* bis(1-dimethylamino-2-methyl-2-propoxo)nickel adsorbed on α-cristobalite SiO2(101) with 4.9 single silanols per nm², molecular adsorption, coverage 0.61 nm⁻²: HSE06-D3//r2SCAN+rVV10 (remark: the same calculation in r2SCAN+rVV10 missed its lab check) E_slab+ads − E_slab − E_ads,free -1.87 eV